First-principles data

| formula | space group | method | calculated band-gap energy (incl. SOC) [eV] | expt. |
|---|---|---|---|---|
| Mn2VHf | Fm-3m | r²SCAN | 0.00 | - |
| AuCu5BaP2 | P4/mmm | HSE | 0.00 | - |
| Sn2Al3RuLa3 | P-62m | r²SCAN | 0.00 | - |
| Y4GaBi | C2/c | r²SCAN | 0.00 | - |
| Hf3Se4 | P6_3/m | HSE | 0.00 | - |
| TaBiTe2 | P1 | HSE | 0.00 | - |
| U3MgNa4N8 | R-3m | r²SCAN | 1.00 | - |
| B8O | C2/m | HSE | 3.29 | - |
| rock-salt gadolinium bismuthide | - | r²SCAN+rVV10 | 0.00 | - |
| Pt2CaSi | P6_222 | r²SCAN | 0.00 | - |
| Hf3Rh2Pd | Cmmm | r²SCAN | 0.00 | - |
| BiMnAs2O8 | I-4m2 | r²SCAN+U | 0.00 | - |
| Au2IrBa5 | C2/c | r²SCAN | 0.00 | - |
| Sc2InSn | P4/mmm | r²SCAN | 0.00 | - |
| ZrPdTe2 | P2_1/c | r²SCAN+rVV10 | 0.00 | - |
| SnRh2Ba2 | C2/c | r²SCAN | 0.00 | - |
| Mg30CdZnO32 | P4/mmm | HSE | 5.72 | - |
| U3SrRb4S12 | Im-3m | HSE | 0.88 | - |
| TiZrSb | Pnma | r²SCAN | 0.00 | - |
| InPd8Te2 | C2/m | r²SCAN | 0.00 | - |
| SrMgSn2 | P4/mmm | r²SCAN | 0.00 | - |
| AuCu3 | Pmmn | r²SCAN | 0.00 | AuCu3 (Fm-3m): band gap = 0 eV (a metal, no gap) |
| Pt5GeSb | P4/mmm | r²SCAN | 0.00 | - |
| SnIn2NiTe | P4/mmm | HSE | 0.00 | - |
| Sn3Sb2Se6 | P-3 | HSE | 0.00 | - |
| Sn3YS6 | P2_1/m | HSE | 0.00 | - |
| WB4 | P63/mmc | r²SCAN | 0.00 | - |
| Zn5IrSc6 | Cmmm | r²SCAN | 0.00 | - |
| CuHf2S4 | Fd-3m | r²SCAN | 0.00 | - |
| W14VTa | Cmmm | r²SCAN | 0.00 | - |
| Ga4Ir2CoY | R-3m | r²SCAN | 0.00 | - |
| Pt2Ta3Ti3 | R32 | r²SCAN | 0.00 | - |